PBEsol run on monoclinic ordered In0.25Al0.625Ga0.125P0.75Sb0.25 [Cm] finished: mixing energy relative to InGa3P3Sb and InAl3P3Sb in the P3m1 structure = 5.258 meV atom⁻¹